First-principles data

According to r²SCAN+rVV10, NbWS₄ (Pm, no. 6) has a width of hyperbolic range of 0.27 eV and a mean interband ε2 from 800 to 2500 nm of 5.7.

According to r2SCAN, La₂NiAl₇ (I4₁md, no. 109) has a width of hyperbolic range of 0.00 eV and a mean interband ε2 from 800 to 2500 nm of 46.

At the r2SCAN level, Pd7SnBi2P2 (I4/mmm) shows a width of hyperbolic range of 0.00 eV and a mean interband ε2 from 800 to 2500 nm of 44.

According to r2SCAN, Sr3Ag7Al2 (R-3m) has a width of hyperbolic range of 0.00 eV and a mean interband ε2 from 800 to 2500 nm of 57.

At the r²SCAN+rVV10 level, BaPd₂SnBi (P2₁/m, no. 11) shows a width of hyperbolic range of 0.00 eV and a mean interband ε2 from 800 to 2500 nm of 32.

According to r2SCAN, LuCd₃ (Cmcm, no. 63) has a width of hyperbolic range of 0.00 eV and a mean interband ε2 from 800 to 2500 nm of 38.

At the r2SCAN level, Sr₂Pd₃InGe₄ (P4̄m2, no. 115) shows a width of hyperbolic range of 0.00 eV and a mean interband ε2 from 800 to 2500 nm of 32.

At the r2SCAN level, Zr₄Al (I4/m, no. 87) shows a width of hyperbolic range of 0.00 eV and a mean interband ε2 from 800 to 2500 nm of 48.

According to r2SCAN, Ti₅Pd₄P₄ (I4/m, no. 87) has a width of hyperbolic range of 0.00 eV and a mean interband ε2 from 800 to 2500 nm of 38.

According to r2SCAN, ordered Mg₀.₂Zn₀.₈Cu (P4/mmm, no. 123) has a width of hyperbolic range of 0.00 eV and a mean interband ε2 from 800 to 2500 nm of 11.

According to r2SCAN, ordered YPd₂In₀.₅Al₀.₅ (P3̄m1, no. 164) has a width of hyperbolic range of 0.00 eV and a mean interband ε2 from 800 to 2500 nm of 28.

At the r2SCAN level, Ca₂AgZn₂ (C2/c, no. 15) shows a width of hyperbolic range of 0.00 eV and a mean interband ε2 from 800 to 2500 nm of 40.